Computed values

Formula	System	Functional	Remark	Quadrupole coupling C_Q of ¹⁷O [MHz]
low-density a-InGaZnO4 model with ρ = 5.24 g·cm⁻³	O atom (bonded to 1 In and 2 Ga; 3.53 Å from the defect) at an O vacancy holding one H (charge -1; as H on metal; the missing O was bonded to 2 In and 1 Ga; nearest metals In at 1.6 Å, In at 2.0 Å, In at 2.9 Å, In at 3.5 Å and Ga at 3.5 Å)	LAK on r2SCAN geometries	such values missed their lab check; a learned potential made the glass; metals trap two of the electrons, and in HSE06 such forms are almost never as stable as charge +1; the sign means little, as η is near 1	4.41